DFT results

IGZO (InGaZnO4) [P2/m], O-site Se (Se_O), Ga and Zn ordered in rows, charge +3, spin 1/2, on the O site with 1 Ga and 3 In at a mean 2.15 Å, about C1 symmetry, nucleus: In with 6 O at 2.14 to 2.22 Å, 4.19 Å from the atom with the most spin / PBEsol on HSE06 geometries (remark: this charge is never the stable one; the isotropic part lacks core polarization) / isotropic ¹¹⁵In hyperfine coupling a 83.3 MHz / axial ¹¹⁵In hyperfine coupling b (A∥ = a + 2b) 7.75 MHz
bixbyite indium(III) oxide [Ia-3], complex of a native O interstitial and In-site Si (O_i–Si_In), charge 0, spin 1/2, on the In site with 6 O at a mean 2.19 Å, about C1 symmetry, nucleus: In with 6 O at 2.07 to 2.28 Å, 2.07 Å from the atom with the most spin / r²SCAN on HSE06 geometries (remark: this charge is never the stable one; the isotropic part lacks core polarization) / isotropic ¹¹⁵In hyperfine coupling a -102 MHz / axial ¹¹⁵In hyperfine coupling b (A∥ = a + 2b) -2.53 MHz
zinc-blende indium(III) phosphide, P-site vacancy (V_P), charge +2, spin 1/2, about C3v symmetry, nucleus: In with 3 P at 2.51 Å, with the most spin, mean of 3 alike / DD-PBE0 on HSE06 geometries (remark: this charge is never the stable one; the isotropic part lacks core polarization) / isotropic ¹¹⁵In hyperfine coupling a 112 MHz / axial ¹¹⁵In hyperfine coupling b (A∥ = a + 2b) 41.4 MHz